Within DFT-r2SCAN, the recoil ejection of AlF from the surface of F,H-passivated AlN(10-10) (1 F per outermost Al, 1 H per outermost N) (AlF with 3 Al-N bonds to the surface given a translational kick straight out along the normal, its Al starting 1.56 Å under the highest atom, in a 0.93 nm² cell at 0 K) is found to have a ⟨d(Al-N)⟩ to the surface before the kick of 1.89 Å, an intragroup Al-F bond length before the kick of 1.67 Å, a net Bader charge on the group before the kick of 1.58 e, a Bader charge on the kicked Al atom before the kick of 2.43 e and a mean Bader charge ⟨q_N⟩ of its bonding partners before the recoil of -2.28 e.